LAK gives TiSiO4 in C222_1 (remark: doubtful) a me* of 3.89 m_0. PET-OMat-S+D3(BJ) (machine-learned potential) gives MgCd2Hg2Te5 in R3m a mean atomic volume of 34.5 Å³ per atom. BEEF-vdW predicts that In3GaN2SbAs in Cm has a mean atomic volume of 22.3 Å³ per atom. LDA (VWN) predicts that TiPdGe in P-62m has a mean density of states in a window of roughly ±0.2 eV centred on EF of 0.557 states/eV per atom. rev-vdW-DF2 gives Sn2CdS2Se in P3m1 a mean atomic volume of 25.0 Å³ per atom. DFT-PBEsol gives Ga2AlNAs2 in Cm a ΔHf of -0.35 eV/atom. AM05 predicts that KTlPb2Br6 in R3 (remark: doubtful: it includes the strain energy of another functional's geometry) has a ΔHf of -1.11 eV/atom. SG4 predicts that TiAl3 in Pmmm has a mean density of states in a window of roughly ±0.2 eV centred on EF of 0.543 states/eV per atom, an unscreened plasma energy averaged over polarisation directions of 4.029 eV and a directionally averaged resistivity–mean free path product of 14.80 10⁻¹⁶ Ω m². hybrid DFT (HSE06) predicts that Cd3Hg2SeTe4 in R3m ((10-10) in-plane biaxial strain of -2.4%, no out-of-plane cell relaxation) has a calculated smallest direct gap of 0.690 eV, an energy relative to the unstrained structure of 12.32 meV per atom and a ⟨σ∥⟩ (tension positive) of -2.536 GPa. DFT (LDA) gives TiCoGe in P-62m (uniaxial strain ε = -1.2% along [11-20]) a net magnetization of 0.00 Bohr magnetons per atom. DFT (LDA) gives MnFe2In3 in Cmmm a mean density of states in a window of roughly ±0.4 eV centred on EF of 0.859 states/eV per atom and a maximum site-projected spin moment of 3.102 μB. DFT-PBEsol gives Hf3Pd in P4/mmm a directionally averaged resistivity–mean free path product of 12.21 10⁻¹⁶ Ω m², a basal-plane resistivity scaling figure of merit (ρ0λ) of 12.09 10⁻¹⁶ Ω m², an out-of-plane (c-axis) ρλ product of 12.46 10⁻¹⁶ Ω m², a Hill-averaged Poisson ratio of 0.323, a speed of sound (longitudinal, polycrystalline) of 3.872 km/s and a polycrystalline shear wave velocity of 1.979 km/s. OFR2 gives In4AsP3 in Pm-3m a mean density of states in a window of roughly ±0.2 eV centred on EF of 0.590 states/eV per atom. hybrid DFT (HSE06) gives HfTiCu in I4mm a mean density of states in a window of roughly ±0.2 eV centred on EF of 0.392 states/eV per atom and a mean carrier speed at the Fermi energy of 4.043 10⁵ m/s. DFT-PBEsol gives Sr4PtPd in C2/m (using the Ba4PtPd cell parameters) a frequency of the lowest Γ-point optical mode (negative values denote imaginary frequencies) of 41.28 cm^-1. hybrid DFT (HSE06) gives Hg4ZnS2Se3 in Imm2 a calculated energy gap of 0.38 eV. DFT (r2SCAN) gives KInSi2O6 in C2/c a maximum phonon frequency at Γ (simulation cell) of 1028 cm^-1. TM predicts that PbGe2 in Cm has a mean density of states in a window of roughly ±0.4 eV centred on EF of 0.127 states/eV per atom. DFT (r2SCAN) gives YPd2Ge2 in I4/mmm a mean density of states in a window of roughly ±0.2 eV centred on EF of 0.477 states/eV per atom. GAM gives SrPtO3 in Cmcm a me* of 1.36 m_0. WC predicts that TaW2N3 in P4/mmm has a mean density of states in a window of roughly ±0.2 eV centred on EF of 0.234 states/eV per atom, a modulus of rigidity (Hill average) of 212.7 GPa, a VRH-averaged elastic modulus E of 530.8 GPa, a second-order elastic constant C11 of 765.8 GPa, a second-order elastic constant C12 of 123.2 GPa and a second-order elastic constant C13 of 151.2 GPa. DFT-PBEsol predicts that Ag2ZnSiTe4 in I-42m (remark: doubtful: the gap is so narrow that the bands may be crossed or inverted) has a calculated smallest direct gap of 0.078 eV. DFT-PBEsol gives BaAuO4 in P-1 (remark: doubtful: it relaxed to a cell whose proportions differ from the given one's by over 8%) a me* of 1.14 m_0. LDA+SOC predicts that Ba2GeSiN4 in I-4 (remark: doubtful: it includes the strain energy of another functional's geometry) has a ΔHf of -1.09 eV/atom.